Computed values

a-InGaZnO<sub>4</sub> (cooling rate 3 K/ps), O atom (neighbours Ga at 1.92 Å (which has 4 O), Zn at 1.94 Å (4 O), Ga at 2.00 Å (4 O), Ga at 2.18 Å (5 O); 2.53 Å from the defect) at interstitial H (charge 0; as H on metal; nearest metals Zn at 1.8 Å, Zn at 2.1 Å, In at 2.6 Å, Zn at 2.8 Å and In at 3.1 Å) | LAK on r2SCAN geometries (remark: a learned potential made the glass; the structure isn't a minimum in HSE06; this form is never the stable one in HSE06) | net s spin on the atom (in its PAW sphere) 0.003 electrons | net p spin on the atom (in its PAW sphere) 0.051 electrons